DFT results

| formula | system | functional | remark | result |
|---|---|---|---|---|
| amorphous SiO$_{2}$ with 4.1 OH/nm² | reaction O-H* + Ru(tmm)(CO)3 → O-Ru(CO)3(tmm·H)* (Ru(tmm)(CO)3 = tricarbonyl(trimethylenemethane)ruthenium) at a full inhibitor layer of 1,3-dimethylimidazol-2-ylidene (bound by IMe + H* → C5H9N2*; 0.7 per nm²), in-plane cell area 1.45 nm², pressure of the gas 10 Pa | transition-state theory on r2SCAN+rVV10 | not checked against measurements; one patch of a glass that a learned potential made; the slab has a lower form; with estimated vibrations | Arrhenius parameter E$_{a}$ for the rate constant from the adsorbed state at 250 °C 1.16 eV; log10 of the frequency factor for reaction of the adsorbed molecule in s⁻¹ at 250 °C 12.0; log10(k/s⁻¹) from the adsorbed state at 250 °C 0.8; log10(k_−1/s⁻¹) for the reverse step at 250 °C 3.4; lg(r$_{f}$ / s⁻¹) per site, reverse reaction excluded, T = 250 °C -6.8 |
| a-Si$_{3}$N$_{4}$ with 4.3 NH$_{2}$/nm² and 4.3 NH/nm² | reaction MoO2Br2 → MoO2Br2* (in which the surface's Si-N bond parts) at a full inhibitor layer of acetic acid (bound by AcOH + NH2* → C2H3O2* + NH3; 4.3 per nm²), in-plane cell area 1.16 nm², pressure of the gas 10 Pa | transition-state theory on r2SCAN+rVV10 | not checked against measurements; its edge-sharing tetrahedra may be unusually reactive; one patch of a glass that a learned potential made; the slab has a lower form; with estimated vibrations | Arrhenius parameter E$_{a}$ for the rate constant from the adsorbed state at 400 °C 1.04 eV; log10 of the frequency factor for reaction of the adsorbed molecule in s⁻¹ at 400 °C 12.5; log10(k/s⁻¹) from the adsorbed state at 400 °C 4.7; log10(k_−1/s⁻¹) for the reverse step at 400 °C 3.6; lg(r$_{f}$ / s⁻¹) per site, reverse reaction excluded, T = 400 °C -1.5 |
| clean Ru(0001) | reaction HfCp(NMe2)3 → C11H22HfN3* + H* (by C-H scission; HfCp(NMe2)3 = (cyclopentadienyl)tris(dimethylamido)hafnium) at a full inhibitor layer of 3-hexyne (bound by hexyne → C6H9* + ½ H2; 3.2 per nm²), in-plane cell area 1.57 nm², pressure of the gas 10 Pa | transition-state theory on optB88-vdW//r2SCAN+rVV10 | not checked against measurements; with estimated vibrations | Arrhenius parameter E$_{a}$ for the rate constant from the adsorbed state at 250 °C 1.84 eV; log10(k/s⁻¹) from the adsorbed state at 250 °C -9.4; base-10 logarithm of the reactive sticking coefficient, 250 °C -19.6 |
| amorphous Al$_{2}$O$_{3}$ with 7.2 OH/nm² | reaction Mo(CO)6 → Mo(CO)5* + CO at a full inhibitor layer of bis(dimethylamino)dimethylsilane (bound by SiMe2(NMe2)2 + H* → SiC4H12N* + C2H7N; 1.8 per nm²), in-plane cell area 1.11 nm², pressure of the gas 10 Pa | transition-state theory on rev-vdW-DF2//r2SCAN+rVV10 | not checked against measurements; one patch of a glass that a learned potential made; the slab has a lower form; with estimated vibrations | Arrhenius parameter E$_{a}$ for the rate constant from the adsorbed state at 250 °C 1.60 eV; log10(k/s⁻¹) from the adsorbed state at 250 °C -3.8; log10(k_−1/s⁻¹) for the reverse step at 250 °C 7.2; base-10 logarithm of the reactive sticking coefficient, 250 °C -17.1 |
| clean W(110) | reaction CoCp2 → C10H9Co* + H* (by C-H scission; CoCp2 = bis(cyclopentadienyl)cobalt), in-plane cell area 1.13 nm², pressure of the gas 10 Pa | transition-state theory on rev-vdW-DF2//r2SCAN+rVV10 | this method missed its lab check on sticking probabilities; the adsorbed molecule has a nearly broken bond | Arrhenius parameter E$_{a}$ for the rate constant from the adsorbed state at 250 °C 0.42 eV; log10(k/s⁻¹) from the adsorbed state at 250 °C 9.4 |